## AuO2 [I41/amd], (001) surface, 4.7 Å film
GGA-PBEsol results
surface energy: 1.51 J/m2

## KSbS2(001) surface [C2/c], film 11.9 angstroms in thickness
MACE-MPA-0 (machine-learned potential) results
surface energy: 0.11 J/m2

## Pt4GeSi(100) surface [C2/m], film 13.3 angstroms in thickness
LDA results
remark: doubtful: it includes the strain energy of another functional's geometry
surface energy: 1.46 J/m2

## RhO2 [P42/mnm], (001) surface, 6.2 Å film
SevenNet-l3i5 (machine-learned potential) results
surface energy: 1.58 J/m2

## chalcopyrite AgGaTe2(110) surface, film 11.1 angstroms in thickness
GGA-PBEsol results
surface energy: 0.31 J/m2

## GeSiO4(001) surface [P2_1/c], film 9.4 angstroms in thickness
r²SCAN results
surface energy: 1.85 J/m2

## Si2CGe(11-20) surface [P3m1], film 8.7 angstroms in thickness
PET-MAD-S 1.6 (machine-learned potential) results
surface energy: 0.42 J/m2

## BaZnOS(100) surface [Cmcm], film 7.8 angstroms in thickness
optB88-vdW results
remark: doubtful: it includes the strain energy of another functional's geometry
surface energy: 1.06 J/m2

## L10 TiAl(110) surface, film 12.0 angstroms in thickness
LDA results
surface energy: 1.91 J/m2

## BaNiS2 [P4/nmm], (100) surface, 4.4 Å film
r²SCAN results
remark: doubtful: it includes the strain energy of another functional's geometry
surface energy: 0.66 J/m2

## Ti3NbN4(11-20) surface [R-3m], film 7.4 angstroms in thickness
WC results
remark: doubtful: it includes the strain energy of another functional's geometry
surface energy: 2.98 J/m2

## SiO2(010) surface [Cc], film 8.8 angstroms in thickness
GGA-PBE results
surface energy: 1.75 J/m2
measured: SiO2 (phase not stated): mean surface energy 0.287 J/m²

## NbP(110) surface [I4_1md], film 8.2 angstroms in thickness
rSCAN results
remark: doubtful: it includes the strain energy of another functional's geometry
surface energy: 2.27 J/m2

## D022 TiAl3(100) surface, film 3.8 angstroms in thickness
GGA-PBE results
remark: doubtful: it includes the strain energy of another functional's geometry
surface energy: 1.76 J/m2

## Al2AsBi(11-20) surface [P3m1], film 12.8 angstroms in thickness
AM05 results
remark: doubtful: it includes the strain energy of another functional's geometry
surface energy: 0.37 J/m2

## Lu4IrCuZn2(10-10) surface [R-3m], film 5.5 angstroms in thickness
r²SCAN results
surface energy: 1.48 J/m2

## WMoGe2Si2 [C2/m], (100) surface, 16.0 Å film
r²SCAN results
remark: doubtful: it includes the strain energy of another functional's geometry
surface energy: 2.01 J/m2

## wurtzite InN(11-20) surface, film 5.3 angstroms in thickness
SevenNet-0 (machine-learned potential) results
surface energy: 1.21 J/m2

## Y2O2Te(100) surface [I4/mmm], film 7.8 angstroms in thickness
GGA-PBEsol results
surface energy: 1.16 J/m2

## CdZnTe2(110) surface [I-42d], film 8.9 angstroms in thickness
PET-OMAD-S (machine-learned potential) results
surface energy: 0.28 J/m2

## Hf4ZrN5(010) surface [Immm], film 6.8 angstroms in thickness
r²SCAN results
remark: doubtful: it includes the strain energy of another functional's geometry
surface energy: 1.67 J/m2

## PdNiBi2(11-20) surface [P-3m1], film 4.2 angstroms in thickness
GGA-PBEsol results
surface energy: 0.68 J/m2

## beta-Si3N4 [P63/m], (0001) surface, 7.3 Å film
PET-MAD-S 1.6 (machine-learned potential) results
surface energy: 3.00 J/m2
measured: Si3N4 (phase not stated): mean surface energy 1.8 J/m² (powder, clean, not oxidised)

## Nb(110) surface [Im-3m], film 11.5 angstroms in thickness
GGA-PBE results
remark: doubtful: it includes the strain energy of another functional's geometry
surface energy: 2.08 J/m2
measured: Nb (Im-3m): mean surface energy 2.1 J/m² (high temperature, printed temperature unit doubtful)